{"compound": "amorphous InGaZnO₄ with a low mass density of 5.53 g cm⁻³", "system": "Zn atom (bonded to 4 O; 3.56 Å from the defect) at interstitial H (charge -1; as H on metal; nearest metals Ga at 1.5 Å, Ga at 2.5 Å, Ga at 2.6 Å, Zn at 3.2 Å and Ga at 3.4 Å)", "method": "DFT (r2SCAN)", "remark": "not checked against measurements; a learned potential made the glass; usually not the lowest form at this charge; includes a lasting rearrangement of the glass; without the cell's charged background, about 0.2 eV higher per unit of positive charge; with the core hole its sign may differ", "initial-state ΔBE(Zn 1s) vs. the Zn mean in the defect-free film [eV]": -0.25, "initial-state Zn 1s core-level binding energy shift relative to the same atom in the defect-free structure [eV]": -0.29}
{"compound": "non-crystalline In–Ga–Zn oxide with [In]:[Ga]:[Zn] = 5:1:6", "system": "Zn atom (bonded to 4 O; 3.81 Å from the defect) at an O vacancy (charge 0; the missing O was bonded to 2 In and 2 Zn; nearest metals Zn at 2.1 Å, In at 2.3 Å, Zn at 2.3 Å, In at 2.5 Å and Zn at 2.9 Å)", "method": "DFT (r2SCAN)", "remark": "not checked against measurements; a learned potential made the glass; it may ionize in a larger cell; with the core hole its sign may differ", "initial-state ΔBE(Zn 1s) vs. the Zn mean in the defect-free film [eV]": -0.02, "initial-state Zn 1s core-level binding energy shift relative to the same atom in the defect-free structure [eV]": 0.17}
{"compound": "non-crystalline In–Ga–Zn oxide with [In]:[Ga]:[Zn] = 1:3:2", "system": "Zn atom (bonded to 4 O; 2.91 Å from the defect) at interstitial H (charge -1; as H on metal; nearest metals In at 1.8 Å, Zn at 2.2 Å, Zn at 2.9 Å, Zn at 2.9 Å and Ga at 3.1 Å)", "method": "DFT (r2SCAN)", "remark": "not checked against measurements; a learned potential made the glass; usually not the lowest form at this charge; includes a lasting rearrangement of the glass; without the cell's charged background, about 0.2 eV higher per unit of positive charge; with the core hole its sign may differ", "initial-state ΔBE(Zn 1s) vs. the Zn mean in the defect-free film [eV]": -0.17, "initial-state Zn 1s core-level binding energy shift relative to the same atom in the defect-free structure [eV]": 0.02}
{"compound": "non-crystalline In–Ga–Zn oxide with [In]:[Ga]:[Zn] = 1:1:4", "system": "Zn atom (bonded to 4 O; to 5 O without the defect; 2.42 Å from the defect) at an O vacancy (charge 0; the missing O was bonded to 2 In and 2 Zn; nearest metals In at 1.8 Å, In at 2.2 Å, Zn at 2.4 Å, Zn at 3.0 Å and Zn at 3.4 Å)", "method": "DFT (r2SCAN)", "remark": "not checked against measurements; a learned potential made the glass; it may ionize in a larger cell; with the core hole its sign may differ", "initial-state ΔBE(Zn 1s) vs. the Zn mean in the defect-free film [eV]": 0.00, "initial-state Zn 1s core-level binding energy shift relative to the same atom in the defect-free structure [eV]": 0.33}
{"compound": "amorphous In-Zn-O with In:Zn = 5:1", "system": "Zn atom (bonded to 4 O; 2.80 Å from the defect) at interstitial H (charge -1; as H on metal; nearest metals In at 1.9 Å, In at 1.9 Å, Zn at 2.8 Å, Zn at 2.9 Å and In at 3.1 Å)", "method": "DFT (r2SCAN)", "remark": "not checked against measurements; a learned potential made the glass; usually not the lowest form at this charge; includes a lasting rearrangement of the glass; without the cell's charged background, about 0.2 eV higher per unit of positive charge; with the core hole its sign may differ", "initial-state ΔBE(Zn 1s) vs. the Zn mean in the defect-free film [eV]": 0.04, "initial-state Zn 1s core-level binding energy shift relative to the same atom in the defect-free structure [eV]": -0.14}
{"compound": "non-crystalline In–Ga–Zn oxide with [In]:[Ga]:[Zn] = 2:1:3", "system": "Zn atom (bonded to 4 O; 3.91 Å from the defect) at an O vacancy holding one H (charge -1; as H on metal; the missing O was bonded to 1 In, 2 Ga and 1 Zn; nearest metals Ga at 1.3 Å, In at 1.7 Å, Zn at 2.7 Å, Ga at 3.1 Å and Zn at 3.3 Å)", "method": "DFT (r2SCAN)", "remark": "not checked against measurements; a learned potential made the glass; metals trap two of the electrons, and in HSE06 such forms are almost never as stable as charge +1; without the cell's charged background, about 0.2 eV higher per unit of positive charge; with the core hole its sign may differ", "initial-state ΔBE(Zn 1s) vs. the Zn mean in the defect-free film [eV]": 0.03, "initial-state Zn 1s core-level binding energy shift relative to the same atom in the defect-free structure [eV]": 0.12}
{"compound": "non-crystalline In–Ga–Zn oxide with [In]:[Ga]:[Zn] = 5:1:3", "system": "Zn atom (bonded to 4 O; 2.67 Å from the defect) at interstitial H (charge -1; as a hydroxyl; nearest metals Zn at 2.7 Å, In at 2.8 Å, In at 2.8 Å, In at 2.8 Å and Zn at 2.9 Å)", "method": "DFT (r2SCAN)", "remark": "not checked against measurements; a learned potential made the glass; it may ionize in a larger cell; metals trap two of the electrons, and in HSE06 such forms are almost never as stable as charge +1; includes a lasting rearrangement of the glass; without the cell's charged background, about 0.2 eV higher per unit of positive charge; with the core hole its sign may differ", "initial-state ΔBE(Zn 1s) vs. the Zn mean in the defect-free film [eV]": 0.08, "initial-state Zn 1s core-level binding energy shift relative to the same atom in the defect-free structure [eV]": 0.29}
{"compound": "non-crystalline In–Ga–Zn oxide with [In]:[Ga]:[Zn] = 1:3:6", "system": "Zn atom (bonded to 4 O; 2.76 Å from the defect) at interstitial H (charge -1; as H on metal; nearest metals Zn at 1.6 Å, Zn at 1.7 Å, Ga at 2.3 Å, Zn at 2.8 Å and In at 3.1 Å)", "method": "DFT (r2SCAN)", "remark": "not checked against measurements; a learned potential made the glass; usually not the lowest form at this charge; without the cell's charged background, about 0.2 eV higher per unit of positive charge; with the core hole its sign may differ", "initial-state ΔBE(Zn 1s) vs. the Zn mean in the defect-free film [eV]": 0.00, "initial-state Zn 1s core-level binding energy shift relative to the same atom in the defect-free structure [eV]": -0.14}